First-principles data

La3PtIn3Ge2 [P-62m] / r2SCAN / 5d-projected electron count per La site in the occupied bands 2.2 / occupied La 5d band center relative to the Fermi level -2.46 eV / 4f-projected electron count per La site in the occupied bands 0.2 / occupied La 4f band center relative to the Fermi level -1.87 eV / 5d-projected electron count per Pt site in the occupied bands 8.9 / occupied Pt 5d band center relative to the Fermi level -3.59 eV
Mg6Ir2Zn [P4_2/mnm, no. 136] / r2SCAN / Im ε_inter at ħω = 0.5 eV 81 / Im ε_inter at ħω = 0.75 eV 80 / Im ε_inter at ħω = 1 eV 49 / Im ε_inter at ħω = 1.25 eV 29 / Im ε_inter at ħω = 1.5 eV 23 / Im ε_inter at ħω = 2 eV 15